PbWF6 in Fm-3m, #225
functional: PBEsol
isotropic shear modulus μ (Hill approximation): 11.79 GPa
E_VRH: 32.86 GPa
elastic tensor component C11: 118.8 GPa
elastic tensor component C12: 17.48 GPa
elastic tensor component C44: 1.48 GPa
Poisson's ratio (Voigt–Reuss–Hill average): 0.393

KCdSbCl6 in P312, #149
functional: PBEsol
isotropic shear modulus μ (Hill approximation): 5.53 GPa
E_VRH: 14.74 GPa
elastic tensor component C11: 30.47 GPa
elastic tensor component C12: 18.00 GPa
elastic tensor component C13: 10.32 GPa

ZrSe2 in C2/m
functional: PBEsol
isotropic shear modulus μ (Hill approximation): 29.78 GPa
E_VRH: 72.82 GPa
Poisson's ratio (Voigt–Reuss–Hill average): 0.223
polycrystalline longitudinal sound velocity: 3.874 km/s
polycrystalline shear wave velocity: 2.314 km/s

Na5InO4 in C2/m, #12
functional: PBEsol
isotropic shear modulus μ (Hill approximation): 24.29 GPa
E_VRH: 62.99 GPa
highest Γ-point phonon frequency of the simulation cell: 505.1 1/cm
Poisson's ratio (Voigt–Reuss–Hill average): 0.297
polycrystalline longitudinal sound velocity: 5.165 km/s
polycrystalline shear wave velocity: 2.777 km/s

Sr2Ni2In3Sn3 in C2, #5
functional: MACE-MPA-0 (machine-learned potential)
isotropic shear modulus μ (Hill approximation): 21.82 GPa
E_VRH: 57.49 GPa
highest Γ-point phonon frequency of the simulation cell: 211.5 1/cm
mixing energy relative to SrNiSn3 and SrNiIn3 in the I4mm structure: -16.14 meV atom⁻¹
Poisson's ratio (Voigt–Reuss–Hill average): 0.318
polycrystalline longitudinal sound velocity: 3.530 km/s

YScInN3 in Imm2, #44
functional: PET-OMat-S (machine-learned potential)
isotropic shear modulus μ (Hill approximation): 94.06 GPa
E_VRH: 236.2 GPa
Poisson's ratio (Voigt–Reuss–Hill average): 0.256
polycrystalline longitudinal sound velocity: 6.841 km/s
polycrystalline shear wave velocity: 3.918 km/s
θD from elastic constants: 549.3 K

Zr2TiRh3 in P4/mmm, #123
functional: PET-OMat-S (machine-learned potential)
isotropic shear modulus μ (Hill approximation): 31.38 GPa
E_VRH: 88.59 GPa
elastic tensor component C11: 189.9 GPa
elastic tensor component C12: 150.7 GPa
elastic tensor component C13: 150.6 GPa
elastic tensor component C33: 219.8 GPa

CaPdF6 in Fm-3m, #225
functional: SevenNet-l3i5 (machine-learned potential)
isotropic shear modulus μ (Hill approximation): 17.74 GPa
E_VRH: 48.77 GPa
elastic tensor component C11: 140.0 GPa
elastic tensor component C12: 26.97 GPa
elastic tensor component C44: 5.97 GPa
Poisson's ratio (Voigt–Reuss–Hill average): 0.374